First-principles data

At the r²SCAN+rVV10 with HSE06 band edges level, Ag2BaGeS4(110) with an Ag(111) overlayer, fit 3 (remark: this method failed a lab check: a barrier's change between two metals on one substrate) shows an electron barrier of 0.947 eV and a hole barrier of 0.680 eV.

According to r²SCAN+rVV10 with HSE06 band edges, ThCl4(001) with a TiN(100) overlayer (remark: this method failed a lab check: a barrier's change between two metals on one substrate) has an electron barrier of 0.540 eV and a hole barrier of 4.54 eV.

At the r²SCAN+rVV10 with HSE06 band edges level, a MgAl2O4(110)/Cu3NbSe4(110) stack shows a valence offset (film less substrate) of -2.00 eV and a conduction offset (film less substrate) of 3.12 eV.

According to r²SCAN+rVV10, CaIn2P2(10-10) grown on cubic GeTe(100) has a work of separation of 0.464 J/m², a shortest distance across of 2.93 Å and an interface dipole of -0.247 eV.